DFT results

According to r2SCAN+rVV10, the reaction C2H3O2* + HCl → AcOH + Cl* at a full inhibitor layer of acetic acid (bound by AcOH + OH* → C2H3O2* + H2O; 0.7 per nm²) on methylated a-SiO$_2$ representing SiOCH, with surface densities of 2.8 nm⁻² for Si-CH$_3$ and 1.4 nm⁻² for OH (slab cell with a surface area of 1.45 nm²) (remark: one patch of a glass that a learned potential made; the slab may have a lower form) has a length of the new Cl-Si bond in the product of 2.03 Å.

At the r2SCAN+rVV10 level, the reaction MoCl5 → MoCl5* (in which the surface's Si-Si bond parts) on Si(100)-(2×1):NH$_2$,H (one pair per dimer, NH$_2$ confined to one side of the dimer row) (slab cell with a surface area of 1.18 nm²) (remark: other bonds change too) shows a length of the new Cl-Si bond in the product of 2.11 Å.